First-principles data

With PBEsol on r²SCAN geometries, we obtain for interstitial O (3.3 Å into the electrode from the electrode's outer plane; nearest its centre are O at 0.0 Å, W at 2.0 Å and W at 2.0 Å) in a stack of amorphous Al₂O₃ layer between (110)-oriented tungsten electrodes with an additional 6.2 oxygen atoms per square nanometre (remark: atoms' shifts narrowly missed their lab check; one small model of the interface; the stack has a lower, rebuilt form) a change in W 4f binding energy on introducing the defect (initial-state model, single-atom value, 3rd highest among 3 kinds of site 2.0 Å from the defect centre) of -0.01 eV, an initial-state W 4f core-electron binding energy shift (ΔCEBE) induced by the defect on one atom lying 2.0 Å from its centre, the 2nd of 3 classes at that radius from highest to lowest value of 0.06 eV, an initial-state ΔBE(W 4f) due to the defect (single atom, highest ΔBE of 3 site types 2.0 Å from defect center) of 0.24 eV, a change in initial-state W 4f binding energy caused by the defect at one atom 2.1 Å from its centre of 0.26 eV, a mean initial-state W 4f core-electron binding energy shift (ΔCEBE) induced by the defect on 2 atoms lying 2.6 Å from its centre of 0.14 eV and a defect-induced W 4f core-level binding energy shift (initial-state approximation, single atom at 3.2 Å from the defect centre, lower-valued of 2 groups there) of -0.03 eV.